compound; space group; case; theory; result
Zr3SSe4Te; P3m1; neutral Se-on-Te antisite, 36-atom cell, from the pure elements; rVV10; formation energy -0.68 eV
RuRh7Pt4; P-3m1; -; rMS-RPBEl; density of states within about 0.4 eV of the Fermi level 1.384 states/eV per atom